Simulation summary

Crystal, Symmetry, System, Method, Remark, Result
"H adsorbed on clean Cu(111), coverage 9.1 nm⁻²", -, "removal of one surface atom as CuH(g), 0.66 nm² cell", r2SCAN+rVV10, not checked against measurements; an upper bound, "ΔE_removal at the most favorable site found, with any ligands drawn from the surface 4.43 eV"
Hf2Si2O5N2 with an amorphous structure, -, "reaction Si-O + H2O → Si-OH + H-O of one molecule with one Si-O bond, at one 1.7 Å bond picked as typical, with the attacked Si bonded to 3 O and 1 N, and the leaving O to 2 Si and 1 Hf at angles of 121° and 127° to the bond", rev-vdW-DF2 on r2SCAN+rVV10 geometries, not checked against measurements; a learned potential made the glass; other bonds change too; the search is unsure in glasses with a metal, pre-reactive complex energy relative to the separated reactants (free molecule and empty glass) 0.16 eV
a-MoO3 surface (4.1 OH nm⁻²) representing the native oxide of molybdenum, -, "full inhibitor layer of butylphosphonic acid (bound by BuPO3H2 + OH* → PC4H10O3* + H2O), 1.46 nm² cell, 3.4 molecules per nm²", r2SCAN+rVV10, this method missed its lab check on layers' densities and losses; one patch of a glass that a learned potential made; sensitive to the site; some protons have moved, average reaction energy per molecule -0.80 eV; reaction energy of re-inserting the least stable molecule into the layer -0.87 eV
pristine RuAl(110), -, "surface Al atom (bonded to 6 Ru and 3 Al, and to Cl of the adsorbate; level with the adsorbate-free surface's top heavy atom; one of 2 alike) beside reacted GaCl3 (split into ClGa (on Ru) and 2 × Cl (on Al and Ru)), coverage 1.00 per nm²", r2SCAN ΔSCF on r2SCAN+rVV10 geometries, "its lab check passed, but had no case like this; its calibration, in a metal, may not carry over; other products may be lower", "Al 2p3/2 BE (vs. E_F, one-point calibration to experiment) 72.28 eV"
isolated neutral P–Ti atom pair, -, "lowest electronic state found, relative to the separate atoms", scalar-relativistic CCSD(T), not checked against measurements, pair interaction energy at an interatomic distance of 1.8 Å -1.028 eV
wurtzite gallium nitride, #186, "Ca dopant on a Ga site (Ca(Ga)), charge -1, atom: N with 3 Ga at 1.88 to 1.89 Å and 1 Ca at 2.22 Å, 2.2 Å from the defect", HSE06 ΔSCF on r2SCAN geometries, such values missed their lab check, ΔBE(N 1s) vs. defect-free bulk -1.32 eV
6R-CaSi2, R-3m, r2SCAN structure, PBEsol, -, ρλ along the a axis at constant λ 32.9 ×10⁻¹⁶ Ω m²; ρ₀λ product along c (constant mean free path approximation) 64.9 ×10⁻¹⁶ Ω m²; constant-mean-free-path ρλ (harmonic mean over the three principal axes) 39.4 ×10⁻¹⁶ Ω m²
Si2CN4, Aea2, interstitial B, r²SCAN, -, "shortest B–N bond length, q = +3 1.45 Å; shortest B–N bond length, q = +1 1.33 Å; shortest B–N bond length, q = 0 1.35 Å; shortest B–N bond length, q = -1 1.48 Å; shortest B–N bond length, q = -2 1.49 Å; shortest B–C bond length, q = -3 1.57 Å"
underdense amorphous InGaZnO4 of density 5.53 g/cm³, -, "In atom (bonded to 5 O; 2.45 Å from the defect) at an O vacancy holding two H (charge +2; as one H on metal and a hydroxyl; the missing O was bonded to 1 In, 1 Ga and 1 Zn; nearest metals Zn at 1.9 Å, In at 2.1 Å, Ga at 2.7 Å, Zn at 3.4 Å and Zn at 3.4 Å)", LAK on r2SCAN geometries, "such values missed their lab check, which had only other elements; a learned potential made the glass", ¹¹⁵In NQCC (C_Q) 184 MHz
pristine p(2×2)-reconstructed Si(100) with buckled dimers, -, "C atom (in C5H7O; bonded to O and 2 C) of reacted acetylacetone (enol) (split into C5H7O (on Si) and OH (on Si)), coverage 0.85 per nm²", HSE06 ΔSCF on r2SCAN+rVV10 geometries, "other products may be lower; less sure, as electrons probably drifted into a level that the hole pulls down", "C 1s binding energy (referenced to the vacuum level of the adsorbate-free surface, calibrated to one measured line) 291.62 eV"
a-Si3N4 with coverages of 4.3 nm⁻² for F and 4.3 nm⁻² for NH, -, "etch step (*N)3SiF + CHF3(g) → (*N)2SiF2 + *N(CHF2) (CHF3 breaking the Si-N back bond), at the Si that starts bonded to F at 1.58, N at 1.73, N at 1.77 and N at 1.80 Å, whose 1.73 Å bond breaks, 1.16 nm² cell", transition-state theory on RPBE//r2SCAN+rVV10, "r2SCAN+rVV10 missed its lab check on barriers; a lower path may exist; its edge-sharing tetrahedra may be unusually reactive; one patch of a glass that a learned potential made; one site of one small amorphous model; the surface is metastable, as it has a lower form", decadic logarithm of the barrier-crossing frequency per vacant site in s⁻¹ from the gas at 1 Torr and 25 °C -56.4; decadic logarithm of the barrier-crossing frequency per vacant site in s⁻¹ from the gas at 1 Torr and 250 °C -31.3; decadic logarithm of the barrier-crossing frequency per vacant site in s⁻¹ from the gas at 1 Torr and 600 °C -17.7
single Ni_Si defect 0.4 Å beneath the Si-terminated NbSi2(10-12) surface, -, Ni relaxes off the site, r2SCAN+rVV10 on rescaled rev-vdW-DF2 geometries, the same calculation in rev-vdW-DF2 missed its lab check on pure metals, "formation energy of substitutional Ni with respect to elemental solid Si and ferromagnetic bulk Ni 1.07 eV; E_seg (vs. equivalent site 4.1 Å deep, negative when this site is preferred) -0.38 eV"
"H-transfer step from adsorbed CH2OH to the Ru(10-15) surface, CH2OH* → CHOH* + H*", -, -, harmonic transition-state theory on rev-vdW-DF2, this method missed its lab check on barriers, "log10 k_f(200 °C) in s⁻¹ 9.8; log10 k_f(300 °C) in s⁻¹ 10.5; log10 k_f(400 °C) in s⁻¹ 10.9; lg(k_rev/s⁻¹) at 300 °C, site-normalised, unit coverages 7.6"
"clean Ge(001)-2×1, strained by +1.5% in its plane", -, "reaction Ge2H6(g) → GeH3* + GeH3* (dissociative adsorption; the two halves go to the two atoms of one dimer) at whichever two nearby dimer atoms give the lowest path (bare Ge and bare Ge), 2.64 nm² cell", transition-state theory on RPBE//r2SCAN+rVV10, r2SCAN+rVV10 missed its lab check on barriers; a lower path may exist, "log10 of the number of barrier crossings per second per free site from the gas at 1 Torr, 300 °C -7.8; log10 of the number of barrier crossings per second per free site from the gas at 1 Torr, 400 °C -6.3; log10 of the number of barrier crossings per second per free site from the gas at 1 Torr, 500 °C -5.2"
ordered inverse spinel zinc orthostannate, #91, Bi dopant on a Sn site (Bi(Sn)), r2SCAN with HSE06 band edges, "spin-orbit coupling matters here, and is left out; the host's gap may be too narrow; this method missed its lab check", (+/0) thermodynamic transition level above the valence band edge 2.28 eV; (+/0) thermodynamic transition level below the conduction band edge 0.99 eV; (0/−) thermodynamic transition level above the valence band edge 2.55 eV; (0/−) thermodynamic transition level below the conduction band edge 0.72 eV
m-zirconia, -, "La dopant on a Zr site (La(Zr)), charge 0, spin 1/2, about C1 symmetry, nucleus: Zr with 7 O at 2.01 to 2.34 Å, 2.12 Å from the atom with the most spin", r2SCAN on HSE06 geometries, "a lower, rearranged state exists", ⁹¹Zr quadrupole coupling constant C_Q -43.6 MHz; Voronoi spin population of the atom -0.013 electrons
isolated Cu adatom on Mo(110) with 25% Ru in the top layer, -, -, transition-state theory on r2SCAN+rVV10, not checked against measurements; the added element's arrangement is assumed, hopping rate per path in the easiest direction at 25 °C 380000 s⁻¹; hopping rate per path in the easiest direction at 100 °C 8.3e+06 s⁻¹; hopping rate per path in the easiest direction at 250 °C 2.8e+08 s⁻¹; hopping rate per path in the easiest direction at 400 °C 2e+09 s⁻¹
pristine NiAl(110), -, "Cl atom (in Cl3Si; bonded to Si; one of 2 alike) of reacted SiCl4 (split into Cl3Si (on Al and Ni) and Cl (on Al and Ni)), coverage 1.08 per nm²", RPBE ΔSCF on r2SCAN+rVV10 geometries, "its lab check passed, but had no case like this; other products may be lower", "Cl 2p3/2 BE (vs. E_F, one-point calibration to experiment) 199.11 eV"
OH-terminated α-cristobalite SiO2(101) with 4.9 single Si-OH groups per nm², -, "band of the O-H stretch of weakly hydrogen-bonded OH bonded to Si (2 modes per cell) at the reacting site before the step Mo(CO)6 → Mo(CO)5* + CO, 1.6 nm² cell", r2SCAN+rVV10, such values missed their lab check in r2SCAN+rVV10, harmonic vibrational frequency (intensity-weighted average) 3697 cm-1; harmonic vibrational frequency upon H-to-D isotopic substitution 2693 cm-1
amorphous oxide of Ga and Zn in the atomic ratio 1:5, -, "O atom (neighbours Zn at 1.98 Å (which has 4 O), Zn at 1.99 Å (4 O), Zn at 2.13 Å (4 O), Zn at 2.15 Å (4 O); H at 2.27 Å; 2.27 Å from the defect) at interstitial H (charge 0; as H on metal; nearest metals Zn at 1.7 Å, Zn at 1.8 Å, Zn at 2.4 Å, Zn at 2.7 Å and Zn at 3.4 Å)", r²SCAN, a learned potential made the glass; the structure isn't a minimum in HSE06; this form is never the stable one in HSE06, oxygen-17 isotropic hyperfine coupling (HFC) -38.6 MHz; ¹⁷O hyperfine coupling A_xx (smallest-magnitude principal value) -16.5 MHz; intermediate-magnitude principal component of the oxygen-17 hyperfine interaction -16.6 MHz; largest-magnitude principal value of the ¹⁷O hyperfine tensor -82.6 MHz
α-alumina, -, Be dopant on an Al site (Be(Al)), HSE06, the host's gap may be too narrow; not checked against measurements, (0/−) thermodynamic transition level above the valence band edge 1.20 eV; (0/−) thermodynamic transition level below the conduction band edge 6.91 eV
gaseous TiCl4(NCMe)⁺, -, "doublet, cation of: (acetonitrile)tetrachlorotitanium", ωB97X-D3(BJ), -, Hirshfeld charge on Ti 0.47 e; Hirshfeld q_min(Cl) -0.01 e; most positive stockholder (Hirshfeld) charge of any Cl atom 0.09 e; Hirshfeld charge on the acetonitrile ligand 0.38 e; Hirshfeld spin on Ti 0.00; lowest spin population on an individual chlorine atom from Hirshfeld analysis 0.00
BH2F(ads) on W(110), -, -, detailed balance with unit sticking on RPBE//rev-vdW-DF2, the same calculation in rev-vdW-DF2 missed its lab check on binding energies, log10(k_d/s⁻¹) for desorption at 200 °C -1.1; log10(k_d/s⁻¹) for desorption at 300 °C 2.0; log10(k_d/s⁻¹) for desorption at 400 °C 4.2
titanium diboride, #191, "O(i) diffusion, at the highest saddle for diffusion in three dimensions, O next to 2 B", r²SCAN, -, Bader charge on O -1.76 e; O Bader volume 8.3 Å³